CuAu-ordered Ga₀.₅Al₀.₅N, -3% strain applied along the [001] axis
functional: revTPSS
energy relative to the unstrained cell: 4.796 meV/atom
uniaxial stress, positive in tension: -4.337 GPa

lithium tantalum niobium oxide Li₂TaNbO₆ [R3], +1.2% [0001]/[11̄00] shear strain
functional: GGA-PBE
energy relative to the unstrained cell: 0.082 meV/atom
shear stress: 0.174 GPa

ordered GeSe₀.₇₅Te₀.₂₅ [Pm], under biaxial strain of -1.2% in the (001) plane
functional: rev-vdW-DF2
energy relative to the unstrained cell: 2.218 meV/atom
mean in-plane stress, positive in tension: -1.148 GPa

CdZnTe2 [P-4m2], -0.5% uniaxial strain along [100]
functional: GGA-PBEsol
energy relative to the unstrained cell: 0.151 meV/atom
uniaxial stress, positive in tension: -0.253 GPa

Ti2Si3C5 [R3m], +1.2% biaxial strain in the (0001) plane
functional: PET-OMat-S (machine-learned potential)
energy relative to the unstrained cell: 4.136 meV/atom
mean in-plane stress, positive in tension: 4.662 GPa

Ag3CuNi2Sn2 [Pm], -1% uniaxial strain along [001]
functional: GGA-PBEsol
energy relative to the unstrained cell: 0.598 meV/atom
uniaxial stress, positive in tension: -1.145 GPa

iron antimonate (FeSbO₄) [F222], +2.4% biaxial (100) strain at constant perpendicular cell length
functional: r2SCAN meta-GGA
energy relative to the unstrained cell: 16.26 meV/atom
mean in-plane stress, positive in tension: 8.333 GPa

tantalum tin selenide TaSn₃Se₈, two-dimensional crystal, in-plane strain: +1%, biaxial
functional: GGA-PBEsol
energy relative to the unstrained cell: 1.915 meV/atom
mean in-plane stress, positive in tension: 0.742 N/m